Calculated properties

formula, symmetry, method, energy of formation [eV/atom]
C15H24N2O4, "P1, triclinic", r2SCAN+rVV10, -0.33
Nb2MoIr, "P4/mmm, tetragonal", r2SCAN, -0.34
CsIr(PO4)2, "R-3, rhombohedral", r2SCAN, -1.89
CsLuSe2, "P63/mmc, hexagonal", r2SCAN+rVV10, -1.97